| Crystal | System | Functional | Remark | Binding energy ΔEb at EF − EV(Si) = 0 (reference: F interstitial 5.3 Å into the Si, positive for a bound state) [eV] | Energy gained on trapping F from an interstitial site 5.3 Å deep in the Si with EF at Si midgap [eV] | BE vs. interstitial F at depth 5.3 Å in Si (EF at Si CB edge, positive = bound) [eV] |
|---|---|---|---|---|---|---|
| Si4O5N2 on Si(001) | Si dangling bond (backed by three Si, a centre of the Pb family) with added F near the interface, 0.9 Å into the Si from interface 1 | r²SCAN | one site in one model; the site was built around H, so may be tight; a lower structure may be missing; not checked against measurements | 1.92 | 2.30 | 2.48 |